DFT results

1. Al2 Ga1 N3 (space group I4̄m2, No. 119), -3% biaxial strain in (001), no Poisson relaxation: MS2 effective mass of electrons 0.37 mₑ
2. Ba2 Ca1 H6 (space group P3̄m1, No. 164): r2SCAN lowest zone-center optical phonon frequency (negative if imaginary) -342.0 cm^-1, relative permittivity εr (electronic contribution, averaged over directions) 4.222, isotropically averaged refractive index n(λ → ∞) 2.055, extraordinary minus ordinary refractive index 0.071
3. Be2 Cd2 Mg1 Te5 (space group I4̄m2, No. 119), +3.38% shear deformation between [001] and [110]: r2SCAN0 calculated smallest valence-to-conduction band gap at the same k-point 3.361 eV
4. As1 Ca2 Cl1 (space group P4/mmm, No. 123): r2SCAN lowest zone-center optical phonon frequency (negative if imaginary) 88.25 cm^-1
5. HfGaAl (space group Pmma): PBEsol formation enthalpy -0.4 eV atom⁻¹
6. Co1 Nb1 Si2 Ti1 (space group I4̄m2, No. 119), pressure: 5 GPa: PBEsol+DMFT largest lasting magnetic moment of any d shell in the paramagnetic regime 0.629 Bohr magnetons, instantaneous d-shell moment (maximum over sites) 1.733 Bohr magnetons, quasiparticle mass enhancement 1/Z 1.559
7. Co1 La2 Ni1 Se6 (space group R3̄, No. 148): LDA DOS within ~0.4 eV of EF 0.626 states/eV per atom
8. Br6 In1 Li1 Na2 (space group R3, No. 146): vdW-DF-cx (remark: doubtful: it includes the strain energy of another functional's geometry) formation enthalpy -1.5 eV atom⁻¹
9. Hf1 S6 Ti2 (space group P3̄1m, No. 162), -1.5% biaxial strain in (0001), no Poisson relaxation: rVV10 ΔE vs. the undeformed cell 5.139 meV atom⁻¹, mean biaxial stress (tension positive) -2.741 GPa
10. As5 Nb2 P3 Ta2 (space group P1, No. 1): HISS excess enthalpy over a mechanical mixture of Cm TaNbAs₄ and Cm TaNbP₄ 21.97 meV atom⁻¹
11. Al1 Sr2 Zn2 (space group Immm, No. 71): HSE06 compression modulus 29 GPa
12. RbK2ReO4 (space group I-4), at 5 GPa: r2SCAN calculated smallest valence-to-conduction band gap at the same k-point 2.700 eV
13. ordered Ta₀.₅Nb₁.₅Se (space group P4mm, No. 99), (001) in-plane biaxial strain of -3%: HSE06+D3(BJ) (remark: without LO-TO splitting) highest phonon wavenumber at q = 0 (without LO–TO splitting) 282 cm^-1
14. Cd1 In3 Mg2 Sc6 (space group C2/m, No. 12), (100) in-plane biaxial strain of -1.2%: r2SCAN calculated VBM–CBM gap 0.0 eV
15. Co2 Fe3 Ni1 (space group Cmmm, No. 65): PBEsol (remark: without LO-TO splitting) highest phonon wavenumber at q = 0 (without LO–TO splitting) 303 cm^-1
16. Co1 Sn2 (space group Fm3̄m, No. 225), (001) in-plane biaxial strain of -1%: PBEsol+DMFT largest lasting magnetic moment of any d shell in the paramagnetic regime 0.106 Bohr magnetons, instantaneous d-shell moment (maximum over sites) 1.334 Bohr magnetons, quasiparticle mass enhancement 1/Z 1.246